First-principles data

We ran DFT (r2SCAN) on V9Zn (Cmmm) and found that its theoretical bandgap energy is 0.0 eV.
We ran DFT (r2SCAN) on Sc3RhSi3 (Pnma) and found that its theoretical bandgap energy is 0.0 eV.
When Ti7RuV16O32 (I222) is calculated with hybrid DFT (HSE06), the theoretical bandgap energy is 1.0 eV.
We ran hybrid DFT (HSE06) on NaIn7Te4Se16 (I-4) and found that its theoretical bandgap energy is 0.0 eV.
When SrPtIn (Pnma) is calculated with DFT (r2SCAN), the theoretical bandgap energy is 0.0 eV.
When CaV2O5 (Pmmn) is calculated with hybrid DFT (HSE06), the theoretical bandgap energy is 3.4 eV.
We ran DFT (r2SCAN) on SrNiSn2 (Cmcm) and found that its theoretical bandgap energy is 0.0 eV.
We ran hybrid DFT (HSE06) on CsOsO3N (Pnma) and found that its theoretical bandgap energy is 4.3 eV.